rhombohedral ScAl<sub>3</sub>O<sub>3</sub>N<sub>2</sub> [R3m] by GGA-PBE => ΔH<sub>f</sub> -2.39 eV per atom
monoclinic NaPS<sub>3</sub> [Cm] by HSE => ΔH<sub>f</sub> -0.51 eV per atom
orthorhombic sodium iridate [Immm] by r²SCAN => ΔH<sub>f</sub> -1.26 eV per atom
monoclinic calcium cobalt nitride CaCoN [P2<sub>1</sub>/c] by r²SCAN => ΔH<sub>f</sub> -0.39 eV per atom